First-principles data

Calculations on a lithium interstitial defect (Liᵢ) in tetragonal PbTiO₃ with DFT (r2SCAN) yield a Bader charge of the Li atom (defect charge +1) of 0.87 e. Calculations on a lanthanum–gallium defect pair (La_Zr–Ga_Hf) in ordered Hf₀.₅Zr₀.₅O₂ [Pc, no. 7] (polar orthorhombic phase, alternating Hf/Zr (001) layers, charge state -1, S = 1/2, approximately C1 symmetry) with PBEsol on HSE06 geometries (remark: this charge is never the stable one) yield a net spin on all the Ga atoms of 0.00 electrons, a net spin on all the Hf atoms of 0.00 electrons, a net spin on all the La atoms of 0.02 electrons, a net spin on all the O atoms of 1.00 electrons and a net spin on all the Zr atoms of -0.02 electrons. Calculations on a vacancy–zirconium defect pair (V_Sc–Zr_Sc) in cubic Sc₂O₃ [Ia-3, no. 206] (Q = -2 e, one Sc site with CN = 6, d(Sc–O) = 2.12 Å, the other with CN = 6, d(Sc–O) = 2.08–2.16 Å) with DFT (r2SCAN) (remark: such values missed their lab check) yield an initial-state O 1s binding-energy shift from the perfect crystal (one atom 1.5 Å from the defect's centre) of -0.60 eV, an initial-state O 1s binding-energy shift from the perfect crystal (one atom 1.6 Å from the defect's centre) of -0.71 eV, an initial-state O 1s binding-energy shift from the perfect crystal (one atom 2.7 Å from the defect's centre) of -1.09 eV, an initial-state O 1s binding-energy shift from the perfect crystal (one atom 2.8 Å from the defect's centre, the lower in value of 2 sorts there) of -0.25 eV, an initial-state O 1s binding-energy shift from the perfect crystal (one atom 2.8 Å from the defect's centre, the higher in value of 2 sorts there) of -0.16 eV and an initial-state O 1s binding-energy shift from the perfect crystal (one atom 3.0 Å from the defect's centre) of -1.10 eV. Calculations on the gas-phase abstraction MoH2Cp2 + F → MoHCp2 + HF with r2SCAN-D4//ωB97X-D3(BJ) (remark: the same calculation in ωB97M-V missed its lab check on transition metals' reaction enthalpies) yield a reaction enthalpy at 298 K of -274.8 kJ/mol.